Computed values

Crystal & Symmetry & Method & Theoretical band gap [eV] & expt. \\
\hline
RbSb & P212121 & DFT-HSE06 & 1.13 & band gap 0.88 eV \\
Pd3Hg5Te & P-4m2 & DFT-HSE06 & 0.00 & - \\
HgZn2Te3 & Cc & DD-RSH-CAM with spin-orbit coupling & 1.49 & - \\
Mg4Te3S & Pmm2 & DFT-HSE06 & 2.65 & - \\
orthorhombic V2O5 & Pmmn & r²SCAN+U+rVV10 & 2.16 & band gap 2.2 eV (indirect) \\
AgBi2SbO6 & R3 & r²SCAN+rVV10 & 2.94 & - \\
1T'''-MoS2 & - & evGW0 & 1.05 & - \\
RaMn2N2 & Pnma & DFT-HSE06 & 1.63 & - \\